surface reaction Al(CH3)(ads) + H(ads) → Al(ads) + CH4(ads) on Al/Ru-terminated RuAl(110); harmonic transition-state theory on rev-vdW-DF2 (remark: this method missed its lab check on barriers); log10 of the site-normalized forward rate constant in s⁻¹ at unit coverages, 200 °C -5.3; log10 of the site-normalized forward rate constant in s⁻¹ at unit coverages, 300 °C -2.1; log10 of the site-normalized forward rate constant in s⁻¹ at unit coverages, 400 °C 0.1; log10 of the reverse reaction rate per site in s⁻¹ at unit coverages and 300 °C 2.2
surface reaction CH3CH2OH* → CH3CHOH* + H* on the (0001) face of ruthenium at an initial methylcyclopentadienyl (MeCp) coverage of 1.9 nm⁻², A = 1.59 nm²; harmonic transition-state theory on rev-vdW-DF2 (remark: this method missed its lab check on clean surfaces' barriers); log10 of the rate constant of the forward reaction in s⁻¹ at 200 °C 5.1; log10 of the rate constant of the forward reaction in s⁻¹ at 300 °C 6.5; log10 of the rate constant of the forward reaction in s⁻¹ at 400 °C 7.5; log10 of the reverse reaction rate per site in s⁻¹ at unit coverages and 300 °C 4.1
the reaction Hf(Cp)* + H* → Hf* + CpH* on Hf/N-terminated HfN(100); harmonic transition-state theory on r²SCAN+rVV10//rev-vdW-DF2 (remark: the same calculation in rev-vdW-DF2 missed its lab check on barriers; a lower minimum lies just before the saddle; only an estimate, as no saddle converged); log10 of the site-normalized forward rate constant in s⁻¹ at unit coverages, 200 °C -14.6; log10 of the site-normalized forward rate constant in s⁻¹ at unit coverages, 300 °C -9.9; log10 of the site-normalized forward rate constant in s⁻¹ at unit coverages, 400 °C -6.5
breakdown of CCHCC(O)CH2CH2CC already adsorbed on iridium (100) into CH2C(O)CCHC* and CH2CC*; harmonic transition-state theory on r²SCAN+rVV10//rev-vdW-DF2 (remark: the same calculation in rev-vdW-DF2 missed its lab check on barriers); log10 of the rate constant of the forward reaction in s⁻¹ at 200 °C -1.1; log10 of the rate constant of the forward reaction in s⁻¹ at 300 °C 1.6; log10 of the rate constant of the forward reaction in s⁻¹ at 400 °C 3.5; log10 of the reverse reaction rate per site in s⁻¹ at unit coverages and 300 °C -1.7